{"compound": "Bi₂CN₁₇", "space_group": "P1, No. 1", "system": "two widely spaced dopants", "method": "PET-OMat-S+D3(BJ) (machine-learned potential)", "interaction energy of the pair (negative for attraction) [eV]": 0.077}
{"compound": "Ba₂Ag₄InSn₃", "space_group": "P-4m2, No. 115", "method": "HSEsol", "density of states within about 0.4 eV of the Fermi level [states/eV per atom]": 0.437}
{"compound": "PbFCl-type GdOCl", "system": "Br replacing Cl (Br_Cl), substituted fraction x = 1/8", "method": "DFT (PBEsol)", "substitution energy [eV]": 0.51}
{"compound": "RbKPdBr4", "space_group": "Pmmm", "system": "neutral K-on-Rb antisite, 28-atom cell", "method": "hybrid DFT (HSE06)", "remark": "doubtful", "calculated widest gap near the Fermi level [eV]": 2.637}
{"compound": "ordered Cs₀.₅Rb₁.₅NiBi₂", "space_group": "Amm2, No. 38", "method": "PET-OMat-S+D3(BJ) (machine-learned potential)", "transverse speed of sound in a polycrystal [km/s]": 1.280, "elastic Debye temperature [K]": 129.6}
{"compound": "Bi2Se2Te", "space_group": "Immm", "system": "(100) surface, 10.6 Å film", "method": "DFT (r2SCAN)", "ionization potential [eV]": 5.19}
{"compound": "Mg₄Pd₅Cu", "space_group": "P4/mmm, No. 123", "system": "Pt replacing Pd (Pt_Pd) (next to 4 Cu, 4 Mg and 6 Pd), substituted fraction x = 1/20", "method": "DFT (r2SCAN)", "density of states within about 0.4 eV of the Fermi level [states/eV per atom]": 0.289}
{"compound": "kesterite Cu₂ZnSnSe₄", "space_group": "I-4, No. 82", "system": "Li replacing Cu (Li_Cu) (site 1 of 2), substituted fraction x = 1/8", "method": "hybrid DFT (HSE06)", "remark": "doubtful", "calculated widest gap near the Fermi level [eV]": 1.018, "lab value": "undoped Cu2ZnSnSe4 (kesterite, I-4): band gap 1.0 eV (approximate value)"}
{"compound": "SnSi11", "space_group": "P31m", "method": "DFT (r2SCAN)", "lattice constant a [Å]": 6.745, "lattice constant c [Å]": 6.450}
{"compound": "Ca₂Ga₂Al₅", "space_group": "P4/mmm, No. 123", "system": "neutral Ga on the Al site (Ga_Al) (10-fold site), simulation box of 36 atoms", "method": "SOGGA", "density of states within about 0.4 eV of the Fermi level [states/eV per atom]": 0.328}
{"compound": "CdO", "space_group": "I4/m, No. 87", "method": "PBEsol+D3(BJ)", "energy of formation [eV per atom]": -0.93, "lab value": "CdO (fcc, Fm-3m): formation enthalpy -258.2 kJ/mol (298 K)"}
{"compound": "VTaO₄", "space_group": "I4₁md, No. 109", "method": "PBEsol+DMFT", "largest lasting moment of a d shell in the paramagnet [μB]": 1.931, "largest instantaneous moment of a d shell [μB]": 2.147}
{"compound": "TiWAg₃Al₃", "space_group": "Pmmm, No. 47", "method": "EAM (force field)", "volume [Å³ per atom]": 17.2}
{"compound": "BaSr₄Ca", "space_group": "P4/mmm, No. 123", "method": "PET-MAD-S 1.6 (machine-learned potential)", "volume [Å³ per atom]": 54.7}
{"compound": "TiAu₄", "space_group": "I4/m, No. 87", "system": "(101) face, film thickness 13.5 Å", "method": "SOGGA", "remark": "doubtful: it includes the strain energy of another functional's geometry", "surface energy [J/m²]": 1.89}
{"compound": "2H-WSe₂", "system": "Lu replacing W (Lu_W), substituted fraction x = 1/8", "method": "DFT (PBEsol)", "remark": "doubtful", "net spin moment of the cell [μB]": 0.051, "largest spin moment on one atom [μB]": 0.011}
{"compound": "TiVS₃", "space_group": "P2₁/m, No. 11", "system": "P replacing S (P_S) (4-fold site), substituted fraction x = 1/18", "method": "DFT-LDA", "density of states within about 0.4 eV of the Fermi level [states/eV per atom]": 0.653}
{"compound": "Cd₂HgSSe₂", "space_group": "P3m1, No. 156", "system": "(11-20) face, film thickness 6.4 Å", "method": "vdW-DF-cx", "ionization potential [eV]": 5.64}
{"compound": "CaZrTeO₆", "space_group": "P312, No. 149", "system": "S replacing O (S_O), substituted fraction x = 1/18", "method": "vdW-DF2", "remark": "doubtful: it includes the strain energy of another functional's geometry", "substitution energy [eV]": 3.06}
{"compound": "Rb₂AgNbS₄", "system": "(010) thin film, ≈14 Å thick, S → Te substitution at the outermost S sites", "method": "DFT (PBEsol)", "mean distance to the nearest neighbour [Å]": 2.613, "height between the outermost atoms [Å]": 13.18, "distance from a replaced site to the nearest atom of the rest of the film [Å]": 2.621}
{"compound": "RhPdZnGa", "space_group": "P4mm, No. 99", "system": "neutral Rh on the Pd site (Rh_Pd), simulation box of 32 atoms", "method": "DFT (r2SCAN)", "mean outward shift of the defect site's first shell of neighbours [Å]": -0.009, "largest shift of a host atom [Å]": 0.044}
{"compound": "BaCaZnAs2", "space_group": "Cmc21", "system": "(110) surface, 8.4 Å film", "method": "hybrid DFT (HSE06)", "ionization potential [eV]": 3.33}
{"compound": "Sc₂HfIr₃", "space_group": "P4/mmm, No. 123", "system": "(110) face, film thickness 8.8 Å", "method": "DFT-LDA", "work function [eV]": 3.99}
{"compound": "MgZrRh", "space_group": "P4/nmm, No. 129", "system": "(100) face, film thickness 9.7 Å", "method": "DFT-LDA", "work function [eV]": 3.45}